Calculated properties

Task: estimate the PBE+D3(BJ) result for a sheet of HfTe5 in Cmcm (2 layers).
Answer: average nearest-neighbor distance 2.891 Å, thickness d from the bottommost to the topmost atom 12.36 Å and avg. interlayer spacing 7.171 Å